BaPbHgO2Br2 (space group Cm) / DFT-PBEsol / formation energy from the elements -1.53 eV atom⁻¹
GaCuHf (space group P-62m) / WC (remark: doubtful: it includes the strain energy of another functional's geometry) / formation energy from the elements -0.41 eV atom⁻¹
UHg2 (space group P6/mmm) / rVV10 (remark: doubtful: it includes the strain energy of another functional's geometry) / formation energy from the elements 0.12 eV atom⁻¹; vs experiment: formation enthalpy = -3.9 kcal/mol
ReWS4, two-dimensional structure / DFT-r2SCAN / formation energy from the elements -0.60 eV atom⁻¹
Cd5ZnSe3Te2S (space group Pm) / DFT-r2SCAN (remark: doubtful: it includes the strain energy of another functional's geometry) / formation energy from the elements -0.68 eV atom⁻¹
Mg3SeS2 (space group Pm) / DFT-PBEsol / formation energy from the elements -1.34 eV atom⁻¹
anti-K2NiF4-type K4OBr2 / rSCAN (remark: doubtful: it includes the strain energy of another functional's geometry) / formation energy from the elements -1.68 eV atom⁻¹
AlGaPd2Mg4 (space group P-6m2) / PET-OMAD-S (machine-learned potential) / formation energy from the elements -0.50 eV atom⁻¹
Al6Ir5 (space group Immm) / DFT-r2SCAN / formation energy from the elements -0.99 eV atom⁻¹
Zr2Ti2Se7Te (space group Pm) / MACE-MPA-0 (machine-learned potential) (remark: doubtful: it includes the strain energy of another functional's geometry) / formation energy from the elements -1.16 eV atom⁻¹
SnTeO5 (space group C2/c) / MACE-MPA-0 (machine-learned potential) / formation energy from the elements -1.18 eV atom⁻¹
Sn4AuNi2 (space group R-3m) / DFT-HSE06 (remark: doubtful: it includes the strain energy of another functional's geometry) / formation energy from the elements -0.23 eV atom⁻¹
SrAu4In (space group F-43m) / DFT-PBEsol / formation energy from the elements -0.42 eV atom⁻¹
SnMoSe3Te (space group Pm), sheet, 1 layer / DFT (LDA) (remark: doubtful: it includes the strain energy of another functional's geometry) / formation energy from the elements -0.13 eV atom⁻¹
AuTa4C2As (space group P-6m2) / DFT-PBEsol / formation energy from the elements -0.58 eV atom⁻¹
AlCoLa (space group Pbcm) / DFT-HSE06 (remark: doubtful: it includes the strain energy of another functional's geometry) / formation energy from the elements -0.15 eV atom⁻¹